Computed values

B1WC run on LaYSn2Sb2O12 (space group P31m) (remark: doubtful: it includes the strain energy of another functional's geometry) finished: alloy formation enthalpy from the P-31m parent compounds LaSnSbO6 and YSnSbO6 = -0.418 meV atom⁻¹